DFT results

FeAgO₄ (space group I4₁/a) by DFT (r2SCAN) → average DOS within approximately ±0.4 eV of the Fermi level 0.498 states/eV per atom
PdAgF₄(001) surface (space group P2₁/c), 5.6 Å thin film by PBEsol+DMFT → calculated VBM–CBM gap 1.4 eV